Crystal	Symmetry	System	Theory	Remark	Result
an O vacancy with added N near the interface of amorphous HfO2 on amorphous InGa3Zn2O8	-	2.0 Å into the amorphous HfO2 from interface 1	hybrid DFT (HSE06)	one site in one model	net spin moment (charge state -1) 0.00 μB; length of the N atom's shortest bond, to Zn (charge state -1) 2.015 Å; intrinsic atomic orbital (IAO) charge of the N atom (charge state -1) -1.01 e
AlTi2N	P63/mmc	vacancy-mediated Ru diffusion, replacing aluminum, with an aluminum-site vacancy as its partner	DFT (r2SCAN)	-	Bader charge of Ru (in the lowest state) -2.33 e; magnetic moment of Ru (in the lowest state) 0.02 μB; relaxation volume (in the lowest state) -3.1 Å³; shortest Ru-Ti distance (in the lowest state) 2.75 Å; shortest Ru-Al distance (in the lowest state) 2.83 Å
a-SiO2 after densification	-	one Cl2 molecule, saddle point at a single cell's diffusion bottleneck, in an Si10O10 ring, centered 2.14 Å from the closest atom of the guest-free glass, closest contact d(Cl–O) = 2.39 Å	r2SCAN+rVV10	the glass is a bond-switching model; for the intact gas, which may also react with the glass	harmonic wavenumber of the guest with the glass held still (highest mode) 540 cm-1; harmonic wavenumber of the guest with the glass held still (2nd highest mode) 290 cm-1; harmonic wavenumber of the guest with the glass held still (3rd highest mode) 220 cm-1; harmonic wavenumber of the guest with the glass held still (4th highest mode) 200 cm-1; harmonic wavenumber of the guest with the glass held still (5th highest mode) 150 cm-1
gaseous WOI	-	name: iodooxotungsten	r2SCAN-D4//ωB97X-D3(BJ)	the doublet is spin-contaminated, so the true gap may differ much	electronic energy of the doublet relative to the quartet 0.40 eV